Simulation summary

Task: estimate the HSE06 hybrid DFT result for the (001) surface of SrSeO3 (P21/m) (12.5 Å film).
Answer: electron affinity (EA) 1.28 eV

Q: What does r2SCAN meta-GGA give for Ti replacing Ta (6-fold site) in tantalum aluminum carbide (Ta₄AlC₃) (P6₃/mmc) (4.17% Ti-doped)?
A: The electronic DOS in a window of about ±0.4 eV centered on the Fermi energy is 0.295 states/eV per atom.

Q: What does rVV10 give for a sheet of palladium sulfide (Pd₂S₃) (Pmmn) (1-layer-thick film)?
A: The cleaving energy is 0.32 J/m2.

Task: estimate the PBEsol+DMFT result for the (0001) facet of Mn-Pt-Ni compound MnPt₂Ni₉ (P3̄m1) (12.4 Å thick layer).
Answer: largest screened d-shell local moment in the paramagnetic phase 3.770 μB and largest equal-time local magnetic moment of any d shell 3.882 μB

Task: estimate the HSE06 hybrid DFT result for a neutral Ga vacancy (site 2 of 2) in ordered In₀.₆₂₅Ga₀.₂₅Al₀.₁₂₅N (P3m1) (calculated in a cell of 48 atoms).
Answer: calculated gap between the highest occupied and lowest unoccupied levels 0.149 eV, net magnetic moment of the simulation cell (spin only) 3 μB and largest single-site spin moment (m_max) 0.643 μB

Q: What does HISS give for the (111) facet of nickel nitride (Ni₈N) (Fm3̄m) (12.3 Å thick layer) (remark: doubtful: this k-mesh is coarse for a metal)?
A: The vacuum work function is 4.51 eV.

Task: estimate the PET-MAD-S 1.6 (machine-learned potential) result for the (100) facet of Nb-Al compound Nb₃Al₂ (P4/mbm) (13.9 Å thick layer).
Answer: surface energy γ 2.61 J/m2

Q: What does DFT-LDA give for a neutral In vacancy (site 4 of 6) in In₆AlAs₂Sb₅ (Cm) (42-atom cell, μi = μi(pure element)) (remark: doubtful: it includes the strain energy of another functional's geometry)?
A: The energy of formation is 2.54 eV.

Task: estimate the r2SCAN meta-GGA result for a neutral Zr vacancy in Zr-Ag-Zn compound Zr₂AgZn₆ (P6/mmm) (calculated in a cell of 27 atoms).
Answer: electronic DOS in a window of about ±0.4 eV centered on the Fermi energy 0.511 states/eV per atom

Q: What does HSE06 hybrid DFT give for Si replacing As in Ga₄N₃As (Pm) (substituted fraction x = 1/4) (remark: doubtful: it includes the strain energy of another functional's geometry)?
A: The energy of substitution is 1.02 eV.

Q: What does DFT (PBEsol) give for the (112̄0) facet of lanthanum gold arsenide (LaAuAs) (P3m1) (11.0 Å thick layer)?
A: The calculated band gap is 0.00 eV.

Q: What does HSE06 hybrid DFT give for the (0001) surface of Co2PtNi3 (R-3m) (6.2 Å film) (remark: doubtful: the cells may be in different spin or electronic states, so their differences needn't come from the stated change)?
A: The degree of spin polarisation around EF is 4.12 % and the largest single-site spin moment (m_max) is 2.190 μB.

Task: estimate the PET-OMat-S+D3(BJ) (machine-learned potential) result for a neutral Cl vacancy (1-fold site) in osmium chloride (OsCl₄) (Cmmm) (in the osmium-rich limit, using a cell of 30 atoms).
Answer: energy of formation 1.31 eV

Task: estimate the HSE12s result for the (11-20) surface of CsYSnCl6 (P312) (10.8 Å film).
Answer: ionization potential (IP) 7.06 eV

Q: What does HSE06 hybrid DFT give for Nb9Ni2Pt16 (Immm) (close pair) (remark: doubtful: it includes the strain energy of another functional's geometry)?
A: The energy of the pair relative to the two isolated defects is 0.121 eV.

Task: estimate the r2SCAN+rVV10 result for As replacing W in 2H-WTe₂ (substituted fraction x = 1/8).
Answer: energy of substitution 2.45 eV